Calculated properties

Crystal  Space group  Functional  E_form [eV per atom]  experimental value
Sc₄AsTe₄  No. 87  r²SCAN  -1.38  -
ScGaO₃  No. 62  r²SCAN  -2.92  -
CdSe₂O₅  No. 60  r²SCAN+rVV10  -1.01  CdSe2O5 (phase not stated): formation enthalpy -827.7 kJ/mol (298 K, approximate, derived from dissolution enthalpy, acid solution calorimetry)
Li₈P₂Se  No. 71  HSE06  -0.91  -